Simulation summary

Crystal & Symmetry & Case & Functional & Remark & ²⁷Al Fermi contact coupling A_iso [MHz] & b(²⁷Al) = (A∥ − A_iso)/2 [MHz] \\
\hline
wurtzite aluminium nitride & #186 & Hf at the Al position paired with Zr at the Al position (Hf_Al–Zr_Al), charge 0, spin 1, about Cs symmetry, nucleus: Al with 4 N at 1.86 to 1.90 Å, 3.2 Å from the atom with the most spin, mean of 2 alike & PBEsol on HSE06 geometries & the ground state is unsure; the isotropic part lacks core polarization & 2.95 & 0.41 \\
monoclinic ZrO2 & P21/c & Al on Zr's site next to N on O's site, charge -1, spin 1/2, on the O site with 3 Zr at a mean 2.09 Å, about C1 symmetry, nucleus: Al with 5 O at 1.86 to 2.10 Å and 1 N at 2.00 Å, part of the defect, 2.0 Å from the atom with the most spin & PBEsol on HSE06 geometries & this charge is never the stable one; the isotropic part lacks core polarization & -31.7 & 0.69 \\
alpha-aluminium oxide & - & Ir at the Al position (Ir_Al), charge +2, spin 1, about C1 symmetry, nucleus: Al with 6 O at 1.79 to 2.12 Å, 2.89 Å from the atom with the most spin & r2SCAN on HSE06 geometries & the isotropic part lacks core polarization & 5.39 & 1.04 \\
hafnium zirconate (HfZrO4) & #7 & Al at the Hf position paired with interstitial H (Al_Hf–H_i), polar orthorhombic phase, Hf and Zr in alternate (001) planes, charge +1, spin 1/2, about C1 symmetry, nucleus: Al with 6 O at 1.86 to 2.14 Å and 1 H at 2.13 Å, part of the defect, 2.14 Å from the atom with the most spin & r2SCAN on HSE06 geometries & a lower, rearranged state exists; the isotropic part lacks core polarization & -12.5 & 0.81 \\
sinoite (disilicon dinitride oxide) & - & Al at the Si position paired with Al at the Si position (Al_Si–Al_Si), charge -1, spin 1/2, about C1 symmetry, nucleus: Al with 1 O at 1.70 Å and 3 N at 1.81 to 1.88 Å, part of the defect, 1.88 Å from the atom with the most spin & r2SCAN on HSE06 geometries & the isotropic part lacks core polarization & -24.1 & 0.60 \\